DFT results

We ran HSE06+SOC on n-type carriers in SnB2S4 (Cccm) and found that its Seebeck coefficient at 900 K and a carrier concentration of 1e+18 cm⁻³ is -734 uV/K, its Seebeck coefficient at 900 K and a carrier concentration of 1e+19 cm⁻³ is -536 uV/K, its Seebeck coefficient at 900 K and a carrier concentration of 1e+20 cm⁻³ is -340 uV/K and its Seebeck coefficient at 900 K and a carrier concentration of 1e+21 cm⁻³ is -156 uV/K.
When n-type carriers in C14H6AgN7O3 (Cm) is calculated with HSE06+SOC, the Seebeck coefficient at 900 K and a carrier concentration of 1e+18 cm⁻³ is -774 uV/K, the Seebeck coefficient at 900 K and a carrier concentration of 1e+19 cm⁻³ is -576 uV/K, the Seebeck coefficient at 900 K and a carrier concentration of 1e+20 cm⁻³ is -377 uV/K and the Seebeck coefficient at 900 K and a carrier concentration of 1e+21 cm⁻³ is -175 uV/K.
When hole-type charge carriers in CuNbF6 (Fm-3m) is calculated with HSE06+SOC, the Seebeck coefficient at 900 K and a carrier concentration of 1e+18 cm⁻³ is 884 uV/K, the Seebeck coefficient at 900 K and a carrier concentration of 1e+19 cm⁻³ is 686 uV/K, the Seebeck coefficient at 900 K and a carrier concentration of 1e+20 cm⁻³ is 488 uV/K and the Seebeck coefficient at 900 K and a carrier concentration of 1e+21 cm⁻³ is 287 uV/K.
We ran r2SCAN+SOC on hole-type charge carriers in SnSi2O6 (C2/c) and found that its Seebeck coefficient at 900 K and a carrier concentration of 1e+18 cm⁻³ is 839 uV/K, its Seebeck coefficient at 900 K and a carrier concentration of 1e+19 cm⁻³ is 641 uV/K, its Seebeck coefficient at 900 K and a carrier concentration of 1e+20 cm⁻³ is 442 uV/K and its Seebeck coefficient at 900 K and a carrier concentration of 1e+21 cm⁻³ is 243 uV/K.
We ran r2SCAN+SOC on hole-type charge carriers in sillenite Bi12TiO20 and found that its Seebeck coefficient at 900 K and a carrier concentration of 1e+18 cm⁻³ is 775 uV/K, its Seebeck coefficient at 900 K and a carrier concentration of 1e+19 cm⁻³ is 577 uV/K, its Seebeck coefficient at 900 K and a carrier concentration of 1e+20 cm⁻³ is 380 uV/K and its Seebeck coefficient at 900 K and a carrier concentration of 1e+21 cm⁻³ is 190 uV/K.
We ran r2SCAN+SOC on hole-type charge carriers in SrCaZnSb2 (Cmc21) (remark: The undoped crystal's own electrons and holes change the coefficient by 10 μV/K or more up to 10¹⁹ per cm³ at 600 K and up to 10¹⁹ at 900 K, and the second set's often at heavier doping and lower temperature too. Those values, of which some even have their sign reversed, hang on the gap, and on giving electrons and holes the same relaxation time. r2SCAN usually makes a gap too narrow. HSE06 gives these bands a gap of 0.42 eV) and found that its Seebeck coefficient at 900 K and a carrier concentration of 1e+18 cm⁻³ is -15 uV/K, its Seebeck coefficient at 900 K and a carrier concentration of 1e+19 cm⁻³ is 147 uV/K and its Seebeck coefficient at 900 K and a carrier concentration of 1e+20 cm⁻³ is 165 uV/K.
We ran r2SCAN+SOC on n-type carriers in PtS-type platinous oxide (remark: The undoped crystal's own electrons and holes change the coefficient by 10 μV/K or more up to 10²⁰ per cm³ at 300 K, up to 10²¹ at 600 K and up to 10²¹ at 900 K, and the second set's often at heavier doping and lower temperature too. Those values, of which some even have their sign reversed, hang on the overlap, and on giving electrons and holes the same relaxation time. r2SCAN can close a real gap) and found that its Seebeck coefficient at 900 K and a carrier concentration of 1e+18 cm⁻³ is 54 uV/K, its Seebeck coefficient at 900 K and a carrier concentration of 1e+19 cm⁻³ is 52 uV/K, its Seebeck coefficient at 900 K and a carrier concentration of 1e+20 cm⁻³ is 37 uV/K and its Seebeck coefficient at 900 K and a carrier concentration of 1e+21 cm⁻³ is -85 uV/K.
We ran r2SCAN+SOC on hole-type charge carriers in Ba3Te2S (P-3m1) and found that its Seebeck coefficient at 900 K and a carrier concentration of 1e+18 cm⁻³ is 638 uV/K, its Seebeck coefficient at 900 K and a carrier concentration of 1e+19 cm⁻³ is 441 uV/K, its Seebeck coefficient at 900 K and a carrier concentration of 1e+20 cm⁻³ is 256 uV/K and its Seebeck coefficient at 900 K and a carrier concentration of 1e+21 cm⁻³ is 124 uV/K.
When n-type carriers in Cs2AgTaS4 (Fddd) is calculated with r2SCAN+SOC, the Seebeck coefficient at 900 K and a carrier concentration of 1e+18 cm⁻³ is -774 uV/K, the Seebeck coefficient at 900 K and a carrier concentration of 1e+19 cm⁻³ is -576 uV/K, the Seebeck coefficient at 900 K and a carrier concentration of 1e+20 cm⁻³ is -377 uV/K and the Seebeck coefficient at 900 K and a carrier concentration of 1e+21 cm⁻³ is -182 uV/K.
We ran r2SCAN+SOC on n-type carriers in monazite-type lanthanum orthoarsenate and found that its Seebeck coefficient at 900 K and a carrier concentration of 1e+18 cm⁻³ is -652 uV/K, its Seebeck coefficient at 900 K and a carrier concentration of 1e+19 cm⁻³ is -454 uV/K, its Seebeck coefficient at 900 K and a carrier concentration of 1e+20 cm⁻³ is -263 uV/K and its Seebeck coefficient at 900 K and a carrier concentration of 1e+21 cm⁻³ is -103 uV/K.
When hole-type charge carriers in Ag2ZnGeS4 (Pmn21) is calculated with HSE06+SOC, the Seebeck coefficient at 900 K and a carrier concentration of 1e+18 cm⁻³ is 704 uV/K, the Seebeck coefficient at 900 K and a carrier concentration of 1e+19 cm⁻³ is 506 uV/K, the Seebeck coefficient at 900 K and a carrier concentration of 1e+20 cm⁻³ is 313 uV/K and the Seebeck coefficient at 900 K and a carrier concentration of 1e+21 cm⁻³ is 143 uV/K.
When hole-type charge carriers in La3ONSe2 (C2/m) is calculated with r2SCAN+SOC, the Seebeck coefficient at 900 K and a carrier concentration of 1e+18 cm⁻³ is 770 uV/K, the Seebeck coefficient at 900 K and a carrier concentration of 1e+19 cm⁻³ is 572 uV/K, the Seebeck coefficient at 900 K and a carrier concentration of 1e+20 cm⁻³ is 374 uV/K and the Seebeck coefficient at 900 K and a carrier concentration of 1e+21 cm⁻³ is 183 uV/K.
When electrons in Cs4CaMg3F12 (R-3m) is calculated with HSE06+SOC, the Seebeck coefficient at 900 K and a carrier concentration of 1e+18 cm⁻³ is -534 uV/K, the Seebeck coefficient at 900 K and a carrier concentration of 1e+19 cm⁻³ is -337 uV/K and the Seebeck coefficient at 900 K and a carrier concentration of 1e+20 cm⁻³ is -155 uV/K.
When n-type carriers in cubic lanthanum sesquioxide (Ia-3) is calculated with r2SCAN+SOC, the Seebeck coefficient at 900 K and a carrier concentration of 1e+18 cm⁻³ is -598 uV/K, the Seebeck coefficient at 900 K and a carrier concentration of 1e+19 cm⁻³ is -400 uV/K, the Seebeck coefficient at 900 K and a carrier concentration of 1e+20 cm⁻³ is -210 uV/K and the Seebeck coefficient at 900 K and a carrier concentration of 1e+21 cm⁻³ is -63 uV/K.
We ran r2SCAN+SOC on hole-type charge carriers in Ag6SiO4(SeO4) (I41/amd) (remark: The undoped crystal's own electrons and holes change the coefficient by 10 μV/K or more up to 10²⁰ per cm³ at 300 K, up to 10²⁰ at 600 K and up to 10²¹ at 900 K, and the second set's often at heavier doping and lower temperature too. Those values, of which some even have their sign reversed, hang on the gap, and on giving electrons and holes the same relaxation time. r2SCAN can close a real gap. HSE06 gives these bands a gap of 0.81 eV) and found that its Seebeck coefficient at 900 K and a carrier concentration of 1e+18 cm⁻³ is -79 uV/K, its Seebeck coefficient at 900 K and a carrier concentration of 1e+19 cm⁻³ is -75 uV/K, its Seebeck coefficient at 900 K and a carrier concentration of 1e+20 cm⁻³ is -26 uV/K and its Seebeck coefficient at 900 K and a carrier concentration of 1e+21 cm⁻³ is 70 uV/K.
We ran HSE06+SOC on hole-type charge carriers in NbRhGe (F-43m) and found that its Seebeck coefficient at 900 K and a carrier concentration of 1e+18 cm⁻³ is 807 uV/K, its Seebeck coefficient at 900 K and a carrier concentration of 1e+19 cm⁻³ is 617 uV/K, its Seebeck coefficient at 900 K and a carrier concentration of 1e+20 cm⁻³ is 421 uV/K and its Seebeck coefficient at 900 K and a carrier concentration of 1e+21 cm⁻³ is 240 uV/K.